DFT results

We ran r2SCAN on AgCaO$_2$ (space group Cmce, no. 64) and found that its cell volume per atom is 13 Å^3/atom. When InMnO$_6$Rb$_6$ (space group P$\bar{1}$, no. 2) is calculated with r2SCAN+U, the cell volume per atom is 21 Å^3/atom.